Computed values

Zr₃O₃N₂ (space group Cmc2₁, no. 36); r²SCAN (remark: signs depend on the cell's orientation); piezoelectric coefficient e15: 0.28 C/m²; piezoelectric coefficient e24: 0.08 C/m²; piezoelectric coefficient e31: 0.49 C/m²; piezoelectric coefficient e32: 0.21 C/m²; piezoelectric coefficient e33: 0.64 C/m²